Computed values

crystal & symmetry & method & result \\
\hline
Co$_{3}$Sc$_{3}$Ge$_{2}$As & P$\bar{6}$2m, hexagonal & r²SCAN & decomposition energy ΔE$_{d}$ (compound minus competing phases) 80 meV/atom; D(E$_{F}$) 0.28 per eV per atom \\
Mo$_{2}$Cu$_{2}$S$_{5}$ & P$\bar{1}$, triclinic & r2SCAN+rVV10 & decomposition energy ΔE$_{d}$ (compound minus competing phases) 29 meV/atom \\